First-principles data

InGa4P5 [R3m] was studied in GGA-PBEsol, where its CBM effective mass equals 0.14 mₑ.

Within HSE12s+SOC, Ca2HgBr6 [C2/m] is found to have a CBM effective mass of 0.43 mₑ.

Within DFT-LDA, CrSeI [P2_1/m] (remark: doubtful) is found to have a CBM effective mass of 1.12 mₑ.

Within GGA-PBEsol, K3Ag5F8 [Amm2] is found to have a CBM effective mass of 0.43 mₑ.

Within r²SCAN, Ag2PdF4 [P21/c] is found to have a CBM effective mass of 1.64 mₑ.

Within HSE, AgZn2GaSe4 [Fmm2] is found to have a CBM effective mass of 0.12 mₑ.

Within rVV10, a freestanding sheet of HfZrS3Se [C2/m] (2L) is found to have a CBM effective mass of 0.40 mₑ.

Within EV93, HfZrTiS4Se2 [Cm] (remark: doubtful) is found to have a CBM effective mass of 0.79 mₑ.